First-principles data

## near-interface C_Si centre for SiO2 on the polar faces of 4H-SiC, interface model 3, 0.8 Å into the 4H-SiC from interface 1, the Si face, (0001), of 4H-SiC against SiO2, at a site bonded to 3 C + 1 O
DFT-HSE06 results
remark: one site in one model; this method missed its lab check; includes rebonding
fixed-geometry -1 → 0 level above the valence-band edge of 4H-SiC: 1.25 eV
Franck-Condon relaxation energy in charge state 0 after the vertical transition from -1: 1.14 eV
mass-weighted displacement ΔQ between charge states 0 and -1: 12.0 amu^½ Å